DFT results

With LAK on r2SCAN geometries, we obtain for an O atom (bonded to 2 Ga and 1 Zn; to 2 Ga and 2 Zn without the defect; 2.93 Å from the defect) at an O vacancy holding two H (charge 0; as two H on metals; the missing O was bonded to 2 Ga and 1 Zn; nearest metals Ga at 1.8 Å, Zn at 2.0 Å, Zn at 2.5 Å, Zn at 2.6 Å and Zn at 3.5 Å) in a-GaZnO (Ga:Zn = 1:2) (remark: such values missed their lab check; a learned potential made the glass; includes a lasting rearrangement of the glass) a C_Q(¹⁷O) of 4.01 MHz.
Calculations on the reaction O-H* + SiMe2(NMe2)2 → O-SiMe2(NMe2)* + HNMe2 (SiMe2(NMe2)2 = bis(dimethylamino)dimethylsilane) on amorphous HfO₂ with 6.7 OH/nm² (1.19 nm² periodic slab, gas held at 10 Pa) with transition-state theory on ωB97M-V//r2SCAN+rVV10 (remark: r2SCAN+rVV10 missed its lab check on sticking probabilities; one patch of a glass that a learned potential made) yield an Arrhenius activation energy of the reaction from the adsorbed state at 250 °C of 0.79 eV, a common logarithm of the forward reaction rate coefficient (per second, from the adsorbed state) at 250 °C of 3.3, a log10(k_rev/s⁻¹) at 250 °C of 2.8 and a log10 of the fraction of impinging molecules that react at 250 °C of -4.5.
Calculations on vacancy-assisted diffusion of substitutional In on Ta sites in WC-type TaN (path: the lowest for long-range travel within one plane) with PBEsol (remark: a rival form or path lies close; not checked against measurements) yield an activation energy for migration under hydrostatic strain, volume change -1.5% of 3.837 eV, an activation energy for migration under hydrostatic strain, volume change +1.5% of 3.727 eV, a hopping barrier for (001) biaxial strain of -2% of 3.935 eV, a hopping barrier for (001) biaxial strain of +2% of 3.587 eV, an activation energy for migration in the most favorable orientation, uniaxially stressed along [100] to -1% strain of 3.698 eV and an activation energy for migration in the most favorable orientation, uniaxially stressed along [100] to +1% strain of 3.708 eV.
With ωB97M-V//ωB97X-D3(BJ), we obtain for the gas-phase dissociation Ga(hfac)⁻ → Ga + hfac⁻ (hfac: hexafluoroacetylacetonato) (remark: not checked against measurements) a 0 K dissociation energy of 2.36 eV.
Calculations on a Zn atom (bonded to 4 O; 3.95 Å from the defect) at an O vacancy (charge +2; the missing O was bonded to 4 In; nearest metals In at 2.2 Å, In at 2.4 Å, In at 2.4 Å, In at 2.4 Å and Zn at 3.6 Å) in amorphous In-Ga-Zn-O (In:Ga:Zn = 5:1:3) with HSE06 on r2SCAN geometries (remark: such values missed their lab check; a learned potential made the glass) yield a C_Q (e²qQ/h) of ⁶⁷Zn of -24.8 MHz.
With r2SCAN+rVV10, we obtain for an unsupported 7-cation-layer (101) slab cleaved from ferroelectric o-ZrO₂ (Pca21) (polar axis: c, adsorbates: none) (remark: not checked against measurements; it may have no barrier to the lower form; only metastable) a ⟨d_bond⟩ in cation layer 7 from the P+ face of 2.073 Å.
Calculations on TaF₃ adsorbed on the Si-terminated TaSi₂(101̄2) surface with detailed balance with unit sticking on optB88-vdW//rev-vdW-DF2 (remark: the same calculation in rev-vdW-DF2 missed its lab check on binding energies; some starts fell apart, so it may be short-lived) yield a log10 of the rate constant for desorption in s⁻¹ at 200 °C of -14.3, a log10 of the rate constant for desorption in s⁻¹ at 300 °C of -8.8 and a log10 of the rate constant for desorption in s⁻¹ at 400 °C of -5.0.
Calculations on an F atom (bonded to Al of the surface) of reacted CF3 (split into CF2 (on Ni) and F (on Al)) on NiAl(110) (clean surface) (adsorbed at an areal density of 1.08/nm²) with RPBE ΔSCF on r2SCAN+rVV10 geometries (remark: not checked against measurements; other products may be lower) yield a ΔBE(F 1s) vs. F bonded to H in HF(g) (adsorbate-free surface work function Φ added) of -6.27 eV.